Simulation summary

According to harmonic transition-state theory on rev-vdW-DF2, C–F bond cleavage in chemisorbed CF, leaving C and F adatoms on Rh(100) (remark: this method missed its lab check on barriers) has a log10 of the forward rate constant in s⁻¹ at 200 °C of 3.3, a log10 of the forward rate constant in s⁻¹ at 300 °C of 5.1, a log10 of the forward rate constant in s⁻¹ at 400 °C of 6.3 and a log10 of the reverse rate constant in s⁻¹ at 300 °C, per site at unit coverages of 1.0.

According to harmonic transition-state theory on RPBE//rev-vdW-DF2, the reaction Ru(cymene)(tmm)* + O* → Ru(cyclo[C(C(CH3)2)CHCHC(CH3)CHCH])(tmm)* + OH* on Ru(0001) precovered with 7.5 O per nm² (1.59 nm² cell, cymene: p-cymene, tmm: trimethylenemethane) (remark: may be too fast, as any rise to the separated fragments isn't counted) has a 200 °C forward rate constant per site at unit coverages, log10(k/s⁻¹) of 6.3, a 300 °C forward rate constant per site at unit coverages, log10(k/s⁻¹) of 7.6 and a 400 °C forward rate constant per site at unit coverages, log10(k/s⁻¹) of 8.5.